* Lu5Fe2O12 in C2: r2SCAN+U largest site-resolved magnetic moment 3.29 Bohr magnetons, spontaneous magnetization 0.36 T, energy gain of the FM state over the most stable alternative spin configuration 2 meV per magnetic atom
* Ba3Fe4O8Br2 in R-3: DFT (PBE) largest site-resolved magnetic moment 3.17 Bohr magnetons, spontaneous magnetization 0.00 T, energy gain of the FM state over the most stable alternative spin configuration -649 meV per magnetic atom
* K2NbCl4F2 in C2/m: r2SCAN+rVV10 largest site-resolved magnetic moment 0.41 Bohr magnetons, spontaneous magnetization 0.00 T, energy gain of the FM state over the most stable alternative spin configuration -5 meV per magnetic atom
* RbPdVF6 in F-43m: r2SCAN+U largest site-resolved magnetic moment 1.59 Bohr magnetons, spontaneous magnetization 0.33 T, energy gain of the FM state over the most stable alternative spin configuration 5 meV per magnetic atom
* Ca3Mn3SnGe2 in P4/nmm: DFT (PBE) largest site-resolved magnetic moment 3.55 Bohr magnetons, spontaneous magnetization 0.00 T, absolute spin polarisation at the Fermi level 0.0 %, energy gain of the FM state over the most stable alternative spin configuration -252 meV per magnetic atom
* VMnIr2 in P4/mmm: r2SCAN meta-GGA largest site-resolved magnetic moment 3.73 Bohr magnetons, spontaneous magnetization 0.00 T, absolute spin polarisation at the Fermi level 0.0 %, energy gain of the FM state over the most stable alternative spin configuration -97 meV per magnetic atom
* KBa2FeSe4 in I-42m: r2SCAN meta-GGA largest site-resolved magnetic moment 3.68 Bohr magnetons, spontaneous magnetization 0.00 T, energy gain of the FM state over the most stable alternative spin configuration -3 meV per magnetic atom
* Sr2CuF6 in P2_1: r2SCAN meta-GGA largest site-resolved magnetic moment 0.75 Bohr magnetons, spontaneous magnetization 0.00 T, energy gain of the FM state over the most stable alternative spin configuration -9 meV per magnetic atom
* VFeSb in P6_3/mmc: DFT (PBEsol) (remark: the magnetic order is undecided) largest site-resolved magnetic moment 0.85 Bohr magnetons, spontaneous magnetization 0.00 T, absolute spin polarisation at the Fermi level 0.0 %, energy gain of the FM state over the most stable alternative spin configuration -6 meV per magnetic atom
* SrCo2H6 in P4/mmm: r2SCAN meta-GGA largest site-resolved magnetic moment 0.90 Bohr magnetons, spontaneous magnetization 0.28 T, absolute spin polarisation at the Fermi level 100 %, energy gain of the FM state over the most stable alternative spin configuration 28 meV per magnetic atom
* Mg2MnWO6 in R3: r2SCAN+U largest site-resolved magnetic moment 4.16 Bohr magnetons, energy gain of the FM state over the most stable alternative spin configuration -8 meV per magnetic atom
* UPdSb2 in P4/nmm: r2SCAN meta-GGA largest site-resolved magnetic moment 2.47 Bohr magnetons, spontaneous magnetization 0.00 T, absolute spin polarisation at the Fermi level 0.0 %, energy gain of the FM state over the most stable alternative spin configuration -49 meV per magnetic atom